DFT (r2SCAN) predicts that a Zn atom (bonded to 4 O; 2.10 Å from the defect) at an O vacancy holding one H (charge +1; as H on metal; the missing O was bonded to 1 Ga and 3 Zn; nearest metals Ga at 1.8 Å, Zn at 2.1 Å, Zn at 2.3 Å, Zn at 2.8 Å and Zn at 2.9 Å) in amorphous InGaZnO4 cooled from the melt at 270 K/ps (remark: such values missed their lab check; a learned potential made the glass) has a C_Q (e²qQ/h) of ⁶⁷Zn of 36.2 MHz and a quadrupole asymmetry parameter η of 0.53.